bare W(110) slab, reaction Hf(MeCp)2Me(OMe) → C14H19HfO* + H* (by C-H scission; Hf(MeCp)2Me(OMe) = methoxo(methyl)bis(methylcyclopentadienyl)hafnium) at a full inhibitor layer of butanal (bound by butanal → C4H7O* + ½ H2; 4.0 per nm²), less one molecule per cell,, 1.48 nm² slab cell, gas phase at 10 Pa by transition-state theory on r2SCAN+rVV10 (remark: not checked against measurements; with estimated vibrations) => Arrhenius activation energy of the reaction from the adsorbed state (250 °C) 0.93 eV, log10 of the prefactor of the reaction from the adsorbed state in s⁻¹ (250 °C) 10.7, log10 of the rate constant of the reaction from the adsorbed state in s⁻¹ (250 °C) 1.8, log10 of the reverse rate constant in s⁻¹ (250 °C) 6.2, log10 of the reaction probability per collision (250 °C) -7.3